{"compound": "zinc oxide (10-10)/Mg2La interface", "method": "r²SCAN", "interface energy [J/m²]": -6.85}
{"compound": "a-Al0.8Ge0.2O1.16N0.29/gallium nitride heterojunction", "method": "r2SCAN with hybrid band edges", "remark": "a learned potential made the glass", "hole barrier [eV]": 0.646}
{"compound": "hafnium nitride (100)/platinum dioxide (110)", "method": "r2SCAN+rVV10", "shortest distance across [Å]": 2.14, "interface dipole [eV]": -5.11}
{"compound": "Imm2 Cu2SnTe3(010) on Pa-3 PtAs2(110)", "method": "r2SCAN+rVV10 with HSE06 band edges", "remark": "this method failed a lab check: a barrier's change between two metals on one substrate", "electron barrier [eV]": 0.40}
{"compound": "P-3m1 ZrS2(0001) on P21/c Ba3P14(10-1)", "method": "r2SCAN+rVV10 with HSE06 band edges", "valence offset (film less substrate) [eV]": -0.45, "conduction offset (film less substrate) [eV]": -1.21}
{"compound": "Pnma GeS(100) on P-3m1 Ge2Sb2Te5(0001)", "method": "r2SCAN+rVV10 with HSE06 band edges", "valence offset (film less substrate) [eV]": -0.39, "conduction offset (film less substrate) [eV]": 0.97}
{"compound": "Ni(111) on PbWO4(001) (scheelite structure)", "method": "r2SCAN+rVV10", "remark": "this method failed a lab check: a work of adhesion's change between two substrates", "work of separation [J/m²]": 0.93, "work of adhesion (at most twice the metal's surface energy) [J/m²]": 0.93, "contact angle [degrees]": 129}
{"compound": "diplatinum silicide (112)/yttrium dititanate (110)", "method": "r2SCAN+rVV10", "remark": "this method failed a lab check: work of separation", "work of separation [J/m²]": 1.10}
{"compound": "technetium(0001)/yttrium oxyfluoride (0001)", "method": "r2SCAN+rVV10", "shortest distance across [Å]": 2.35, "interface dipole [eV]": 1.06}
{"compound": "C49-type titanium disilicide (111) covered by iridium(111)", "method": "r2SCAN+rVV10", "spacing [Å]": 1.72}
{"compound": "hexagonal niobium nitride (10-10)/copper aluminum ditelluride (110)", "method": "r2SCAN+rVV10 with HSE06 band edges", "remark": "this method failed a lab check: a barrier's change between two metals on one substrate", "electron barrier [eV]": 1.66, "hole barrier [eV]": 0.45}
{"compound": "lead zirconate/PbZr0.25Sn0.75O3 heterojunction on PrScO3(001)", "method": "a dielectric-dependent hybrid+SOC", "remark": "this method failed a lab check: barrier for electrons", "electron barrier from the first layer into the second [eV]": -0.352}
{"compound": "a-SmYO3/4H-SiC heterojunction", "method": "dielectric-dependent PBE0", "remark": "a learned potential made the glass; 4f levels left out", "calculated insulator gap [eV]": 5.429}
{"compound": "AlAs0.0625P0.1875Sb0.75/Al0.875Ga0.125As0.3125Sb0.6875 heterojunction on GaSb(001)", "method": "HSE06+SOC", "electron barrier from the first layer into the second [eV]": 0.129, "hole barrier from the first layer into the second [eV]": -0.049, "calculated first layer's gap [eV]": 1.244, "calculated second layer's gap [eV]": 1.323}
{"compound": "lanthanum scandate (100) covered by scandium(0001)", "method": "r2SCAN+rVV10 with HSE06 band edges", "electron barrier [eV]": 1.08}
{"compound": "Si3Ge(112) [diamond structure (110)]/Ga2AsP(112) [zincblende (110)] heterointerface", "method": "r2SCAN+rVV10 with dielectric-dependent hybrid r2SCAN band edges", "remark": "not checked against measurements", "valence offset (film less substrate) [eV]": 0.35, "conduction offset (film less substrate) [eV]": -0.70}
{"compound": "Cu3Se2 on Ge(001)", "method": "r²SCAN", "interface energy [J/m²]": 0.50}
{"compound": "monolayer ZrS2 on Nb(110)", "method": "r2SCAN+rVV10 with HSE06 band edges", "remark": "this method failed a lab check: a barrier's change between two contacts, against spectra", "electron barrier [eV]": 0.601, "hole barrier [eV]": 1.385}
{"compound": "tungsten monoboride (110) covered by thallium(0001)", "method": "r2SCAN+rVV10", "work of separation [J/m²]": 1.47, "work of adhesion (at most twice the metal's surface energy) [J/m²]": 0.94, "contact angle [degrees]": 0, "spacing [Å]": 2.30}
{"compound": "P63/m Si3N4(0001) on I4/mmm WSi2(110)", "method": "r2SCAN+rVV10", "remark": "an idealized interface; this method failed its lab check", "inverse interface capacitance with frozen ions [m²/F]": -0.2, "added equivalent oxide thickness with frozen ions [Å]": -0.1}
{"compound": "zinc oxide (000-1)/PdCu3 interface", "method": "r2SCAN with HSE06 band edges", "remark": "this method failed its lab check", "electron barrier [eV]": 0.39, "hole barrier [eV]": 2.11}
{"compound": "lanthanum hafnate (110)/BaMg2P2(0001)", "method": "r2SCAN+rVV10", "work of separation [J/m²]": 0.87, "shortest distance across [Å]": 1.98, "interface dipole [eV]": -0.76}
{"compound": "Tc3Mn/a-HfO2", "method": "r²SCAN", "remark": "a learned potential made the glass", "work function of the parted electrode [eV]": 4.269, "unrelaxed work of separation [J/m²]": 2.668}
{"compound": "silicon(110)/MgCu2 interface", "method": "r2SCAN with HSE06 band edges", "remark": "this method failed its lab check", "electron barrier [eV]": 0.51, "hole barrier [eV]": 0.61}